Simulation summary

DFT-r2SCAN predicts that Ag2BeSnS4 [I-42m, tetragonal] has a static relative permittivity of 9.5.
DFT-r2SCAN gives CaYCuSe2S [Cmcm, orthorhombic] a static relative permittivity of 16.8.
r2SCAN and r2SCAN+rVV10 predicts that ordered Mg0.5Cd0.5Te0.5Se0.5 [Cc, monoclinic] has a static relative permittivity of 8.5.
DFT-r2SCAN gives Y3AlO6 [R-3] a static relative permittivity of 12.1.
DFT-r2SCAN predicts that Cu2ZnGeSe2S2 [Pmn21, orthorhombic] has a static relative permittivity of 10.9.
r2SCAN+U and HSE06 predicts that YMnO3 [P63cm, hexagonal] has a static relative permittivity of 18.0. Measurements on it find a static permittivity of 20 (298 K, at 20 MHz).
DFT-r2SCAN predicts that MgTa2N4 [Cmcm, orthorhombic] has a static relative permittivity of 227.0.
r2SCAN+U and HSE06 predicts that AlCr2VO6 [R3, rhombohedral] has a static relative permittivity of 12.0.
r2SCAN and r2SCAN+rVV10 gives Sr3Sc2Bi4 [C2/m, monoclinic] a static relative permittivity of 19.7.
DFT-r2SCAN predicts that CaMg2P2 [P-3m1, trigonal] has a static relative permittivity of 13.4.
DFT-r2SCAN predicts that LiInSiO4 [Pnma, orthorhombic] has a static relative permittivity of 9.2.
DFT-r2SCAN gives KNa2CuO2 [I4mm, tetragonal] a static relative permittivity of 8.2.
r2SCAN and r2SCAN+rVV10 gives Se2S [C2, monoclinic] a static relative permittivity of 8.9.
r2SCAN and r2SCAN+rVV10 predicts that La3PSe6 [Cmc21, orthorhombic] has a static relative permittivity of 13.5.
r2SCAN+U and HSE06 predicts that Li6FeCl8 [I4/mmm, tetragonal] has a static relative permittivity of 10.7.
r2SCAN and r2SCAN+rVV10 predicts that vacancy-ordered double perovskite Cs2TeBr6 [Fm-3m] has a static relative permittivity of 7.2.